First-principles data

With PBEsol, we obtain for Ni at the Σ7 (321)[-111] symmetric tilt grain boundary in fcc Rh (1.23 solute atoms per nm²) (remark: the same calculation in r2SCAN missed its lab check) a segregation energy from its most stable site in bulk Rh (negative if bound) (most stable site) of -0.33 eV.